Calculated properties

- (11-20)-oriented Ca3N2 surface (P-3m1), 11.5 Å film: PBEsol+D3(BJ) VBM depth below vacuum 2.93 eV
- (11-20)-oriented Cd2Zn3STe4 surface (R3m), 4.3 Å film: DFT (LDA) VBM depth below vacuum 5.75 eV
- Sc2Te3 (C2/m), (010) surface, 6.1 Å film: DFT-PBEsol VBM depth below vacuum 4.75 eV
- (11-20)-oriented MgCd2STe2 surface (P3m1), 8.8 Å film: DFT-PBEsol VBM depth below vacuum 5.67 eV
- (100)-oriented CsCuSe surface (Cmcm), 8.2 Å film: DFT-r2SCAN VBM depth below vacuum 2.71 eV
- SrCuAs, slab model of the (11-20) surface, about 8 Å thick (on the ordered crystal's own axes): DFT-HSE06 (remark: doubtful: this k-mesh is coarse for a metal) VBM depth below vacuum 3.58 eV
- (001)-oriented KGaH2 surface (Cmcm), 18.0 Å film: r²SCAN-L VBM depth below vacuum 2.70 eV
- CaBi2S4, 2D slab: SG4 VBM depth below vacuum 6.35 eV
- ZrSeTe (P63mc), sheet, 3 layers: HSE06+D3(BJ) VBM depth below vacuum 5.12 eV
- In3As2Sb (Cmc21), (110) surface, 8.6 Å film: HISS VBM depth below vacuum 5.53 eV
- CsVS3, slab model of the (100) surface, about 10 Å thick (on the ordered crystal's own axes), with Se for the outermost S: DFT-r2SCAN VBM depth below vacuum 4.35 eV
- Cs2HgClBr3 (Immm), (100) surface, 10.9 Å film: DFT-r2SCAN VBM depth below vacuum 5.53 eV
- (100)-oriented SrB2C2 surface (I4/mcm), 10.8 Å film: DFT-r2SCAN VBM depth below vacuum 4.56 eV
- (100)-oriented MgZnO2 surface (Pmma), 14.8 Å film: DFT-r2SCAN VBM depth below vacuum 5.32 eV
- WSTe (F-43m), (001) surface, 5.1 Å film: HSE12s VBM depth below vacuum 5.06 eV
- (110)-oriented half-Heusler ThRhSb surface, 9.4 Å film: DFT-HSE06 VBM depth below vacuum 3.79 eV